DFT results

compound  system  functional  remark  minimum S-Ti distance between adsorbate S and surface Ti [angstrom]
EtSH adsorbed on TiN(111), with a full layer of O in the places of the next N  coverage 1.08 per nm², intact  rev-vdW-DF2  an idealized termination  2.71